formula, space group, method, Debye temperature derived from elastic moduli [K]
ordered Al0.75In0.25N, Pm-3m, HSE06 hybrid DFT, 885.4
HfTiMoCu, P4mm, DFT (PBEsol), 302.6
Fe3Co2Si3, Cmmm, DFT (PBEsol), 557.8
Ti4CuSi4, C2/m, DFT (PBEsol), 618.6
LaCu3P2, C2/m, DFT (PBEsol), 338.2
K2BiSbS2Se2, Cm, PET-MAD-S 1.6 (machine-learned potential), 196.8
Ba2SrMg, P4mm, DFT (PBEsol), 133.7
AuInSn, C2/m, DFT (PBEsol), 129.4
ZrSeS, Imma, GFN1-xTB (tight binding), 200.2
GaB4As4Sb, I-4, PET-OMAD-S (machine-learned potential), 497.6
La3YNi4O10, Pm, r2SCAN meta-GGA, 436.3
YAgSSe, R-3m, DFT (PBEsol), 218.5
ordered Zn0.5Cd0.5GePAs, C2, r2SCAN meta-GGA, 339.3
HgZnSTe, Cm, Stillinger-Weber (force field), 198.7
Ba2HgPSb, P21/m, DFT (PBEsol), 163.7
HfTaGa, Ima2, r2SCAN meta-GGA, 361.5